{"compound": "Ag4Sr3BaP2As2", "space_group": "#8", "method": "PBEsol", "computed band-gap energy [eV]": 0.0}
{"compound": "SnHf2Se5Te", "space_group": "#8", "method": "PBEsol", "density of states N(E) averaged over approximately EF ± 0.4 eV [states/eV per atom]": 0.209}
{"compound": "Cu2Sc2S2TeSe", "space_group": "#8", "method": "r2SCAN", "effective mass of electrons [m_e]": 1.29}
{"compound": "CuIrLa", "space_group": "#187", "method": "r2SCAN", "computed band-gap energy [eV]": 0.0}
{"compound": "Fe2Mn", "space_group": "#63", "system": "+1.2% equibiaxial strain in (100)", "method": "PET-OMat-S (machine-learned potential)", "lowest Γ-point phonon frequency excluding acoustic modes (imaginary reported as negative) [1/cm]": 139.3}
{"compound": "AuMgCsSe2", "space_group": "#67", "system": "in the CsMgAuTe2 lattice", "method": "HSE06", "computed band-gap energy [eV]": 2.8}
{"compound": "Mn2Ba3S6", "space_group": "#139", "method": "optB88-vdW", "total magnetic moment per atom [Bohr magnetons per atom]": 0.7}
{"compound": "GaCd2CuS4", "space_group": "#82", "method": "PBEsol", "remark": "without LO-TO splitting", "highest Γ-point phonon frequency [1/cm]": 343}
{"compound": "ZnCd4SeTe4", "space_group": "#160", "method": "r2SCAN", "a-axis lattice constant [Å]": 4.511, "c-axis length [Å]": 55.45, "calculated density [g/cm^3]": 5.631, "mean nearest-neighbor separation [Å]": 2.726}
{"compound": "Lu2La2S4TeSe", "space_group": "#5", "method": "PET-OMAD-S (machine-learned potential)", "maximum phonon frequency at Γ (simulation cell) [1/cm]": 298.1}
{"compound": "PdTa2", "space_group": "#139", "method": "HSE06", "computed band-gap energy [eV]": 0.0}
{"compound": "Pb3MgS3Se", "space_group": "#160", "method": "PBEsol", "effective mass of electrons [m_e]": 0.25}
{"compound": "TlRb2NaF6", "space_group": "#148", "system": "-0.75% equibiaxial strain in (0001)", "method": "PBEsol", "ε(0)": 10}
{"compound": "Pb6S2TeSe3", "space_group": "Amm2", "method": "optB86b-vdW", "volume per atom [Å^3/atom]": 29}
{"compound": "ZnPd2Y3", "space_group": "#123", "method": "PBEsol", "intrinsic resistivity at 300 K [micro-ohm cm]": 27}
{"compound": "Pb3SnS4", "space_group": "C2/m", "system": "+0.75% biaxial strain in the (001) plane", "method": "SevenNet-l3i5 (machine-learned potential)", "lowest Γ-point phonon frequency excluding acoustic modes (imaginary reported as negative) [1/cm]": -46.62}